Simulation summary

non-crystalline Ga-Zn oxide of metal composition Ga:Zn = 1:2, O atom (bonded to 1 Ga and 3 Zn; 2.48 Å from the defect) at an O vacancy (charge 0; the missing O was bonded to 1 Ga and 2 Zn; nearest metals Zn at 1.3 Å, Ga at 1.6 Å, Zn at 2.2 Å, Zn at 3.4 Å and Ga at 3.4 Å) | r²SCAN (remark: not checked against measurements; a learned potential made the glass; with the core hole its sign may differ) | initial-state oxygen 1s core-electron binding energy minus its mean value in the film without defects 0.09 eV | O 1s binding energy shift without final-state effects, relative to the same atom in the absence of the defect 0.43 eV